Calculated properties

harmonic transition-state theory on r²SCAN+rVV10//rev-vdW-DF2 predicts that the reaction Si3H8* → SiH3SiH2SiH2* + H* on Si-terminated NbSi2(10-12) precovered with 7.8 CH3 per nm² (1.53 nm² cell) (remark: the same calculation in rev-vdW-DF2 missed its lab check on clean surfaces' barriers; the surface itself rearranges; may include a further rebuilding of the surface; getting through the layer probably has a higher barrier) has a base-10 logarithm of the reaction probability per incident gas molecule at 300 °C, if not blocked by the layer of -2.0.
harmonic transition-state theory on rev-vdW-DF2 gives the reaction N2H4* → 2 NH2* on Rh(111) precovered with 2.5 Me-amd per nm² (1.57 nm² cell, Me-amd: N,N'-dimethylacetamidinate) (remark: this method missed its lab check on clean surfaces' barriers; any barrier to entering the layer is left out) a base-10 logarithm of the reaction probability per incident gas molecule at 300 °C, if not blocked by the layer of 0.0.
harmonic transition-state theory on optB88-vdW//rev-vdW-DF2 predicts that the reaction Ir(C2H4)2(Cp)* → Ir(cyclo[CCHCHCHCH])(C2H4)2* + H* on Ir(111) precovered with 1.2 (Cp) per nm² (1.61 nm² cell) (remark: the same calculation in rev-vdW-DF2 missed its lab check on clean surfaces' barriers; any barrier to entering the layer is left out; may be too fast, as any rise to the separated fragments isn't counted) has a base-10 logarithm of the reaction probability per incident gas molecule at 300 °C, if not blocked by the layer of 0.0.
harmonic transition-state theory on optB88-vdW//rev-vdW-DF2 gives the reaction N2H4* → NH2NH* + H* on Ru(10-15) precovered with 0.6 cymene per nm² (1.69 nm² cell, cymene: p-cymene) (remark: the same calculation in rev-vdW-DF2 missed its lab check on clean surfaces' barriers; the search may have missed a lower arrangement of the layer; any barrier to entering the layer is left out) a base-10 logarithm of the reaction probability per incident gas molecule at 300 °C, if not blocked by the layer of 0.0.